Computed values

HSE06 run on tetragonal ordered SrHf0.5Ti0.5Se3 in P4mm, under 0.5 GPa finished: computed Eg = 0.00 eV
rVV10 run on orthorhombic Hf3Pd4Si4 in Immm, using the Nb3Pd4Si4 cell parameters finished: computed Eg = 0.00 eV
PBEsol run on NaBaCoH6 in F-43m, +2.25% shear strain between [110] and [001] finished: computed Eg = 1.83 eV
r²SCAN run on Hf2CN4 in P-3m1 finished: computed Eg = 2.81 eV